{"compound": "cubic RhAl₃", "space_group": "No. 221", "method": "DFT (PBE)", "lowest zone-center optical phonon frequency (negative if imaginary) [1/cm]": 130.3}
{"compound": "tetragonal Sr₂HfZrO₆", "space_group": "No. 87", "method": "MACE-MPA-0+D3(BJ) (machine-learned potential)", "lowest zone-center optical phonon frequency (negative if imaginary) [1/cm]": -84.42}
{"compound": "rhombohedral MgGeO₃", "space_group": "No. 155", "method": "MACE-MPA-0+D3(BJ) (machine-learned potential)", "lowest zone-center optical phonon frequency (negative if imaginary) [1/cm]": 206.9}
{"compound": "tetragonal LuTaO₄", "space_group": "No. 115", "method": "DFT (PBEsol)", "lowest zone-center optical phonon frequency (negative if imaginary) [1/cm]": -126.2}
{"compound": "tetragonal CuAl", "space_group": "No. 123", "method": "DFT (PBE)", "lowest zone-center optical phonon frequency (negative if imaginary) [1/cm]": 223.9}
{"compound": "orthorhombic SnGeO₄", "space_group": "No. 65", "system": "sheared by +3.6% between the [001] and [010] axes", "method": "DFT (PBE)", "lowest zone-center optical phonon frequency (negative if imaginary) [1/cm]": 89.48}
{"compound": "orthorhombic TaNbP₂", "space_group": "No. 44", "system": "ε_biax = +3% in the (100) plane", "method": "PET-OMat-S+D3(BJ) (machine-learned potential)", "lowest zone-center optical phonon frequency (negative if imaginary) [1/cm]": 157.7}
{"compound": "Sc4YN5", "space_group": "C2/m", "method": "PET-MAD-S 1.6+D3(BJ) (machine-learned potential)", "lowest zone-center optical phonon frequency (negative if imaginary) [1/cm]": 178.9}
{"compound": "tetragonal K₂Ge₂Cl₃Br₃", "space_group": "No. 115", "method": "DFT-LDA", "lowest zone-center optical phonon frequency (negative if imaginary) [1/cm]": -101.3}
{"compound": "tetragonal HfTiN₂", "space_group": "No. 123", "system": "(001)-plane biaxial strain: +3%, cell clamped out of plane", "method": "PET-OMat-S (machine-learned potential)", "lowest zone-center optical phonon frequency (negative if imaginary) [1/cm]": 180.5}
{"compound": "orthorhombic TaNb₂C₃", "space_group": "No. 71", "system": "ε_biax = -1% in the (001) plane", "method": "PET-OMAD-S (machine-learned potential)", "lowest zone-center optical phonon frequency (negative if imaginary) [1/cm]": 99.68}
{"compound": "tetragonal MnFeNi₆", "space_group": "No. 123", "method": "MEAM (force field)", "lowest zone-center optical phonon frequency (negative if imaginary) [1/cm]": 78.08}
{"compound": "orthorhombic PbSe", "space_group": "No. 63", "system": "ε_[100] = +2.4%, uniaxial", "method": "rev-vdW-DF2", "lowest zone-center optical phonon frequency (negative if imaginary) [1/cm]": 26.63}
{"compound": "AgBiPCl", "system": "sheet, +2% in-plane biaxial strain", "method": "MACE-MPA-0 (machine-learned potential)", "lowest zone-center optical phonon frequency (negative if imaginary) [1/cm]": -37.06}
{"compound": "Zn6SeS2Te3", "space_group": "P31m", "method": "PET-OMat-S (machine-learned potential)", "lowest zone-center optical phonon frequency (negative if imaginary) [1/cm]": 45.68}
{"compound": "Zn2SeTe", "space_group": "P3m1", "system": "-1.5% biaxial strain in the (11-20) plane", "method": "r2SCAN meta-GGA", "lowest zone-center optical phonon frequency (negative if imaginary) [1/cm]": 45.41}